DFT results

| Formula | Case | Theory | Remark | Result |
|---|---|---|---|---|
| near-interfacial V_O defect with one N atom added, a-Al2O3 on a-InGa3Zn2O8 | 1.2 angstroms inside the Al2O3 (amorphous) from interface 1 | hybrid DFT (HSE06) | one site in one model; shallow levels aren't counted; the passivant doesn't stay bonded at the defect; includes a wider rearrangement of the stack; a more oxidized form may be more stable; a charge that is stable in HSE06 wasn't tried in r2SCAN | lowest-formation-energy charge state with the Fermi level at the valence band edge of amorphous InGa3Zn2O8 5 e |
| In replacing Hf near the interface of an amorphous HfO2 layer on amorphous InGa3Zn2O8 | distance to interface 1 = 1.8 Å, in a-HfO2, O coordination number 6 | DFT (r2SCAN) | one site in one model; shallow levels aren't counted | lowest-formation-energy charge state with the Fermi level at the valence band edge of amorphous InGa3Zn2O8 1 e; stable charge state with the Fermi level at the conduction band minimum of a-InGa3Zn2O8 -1 e |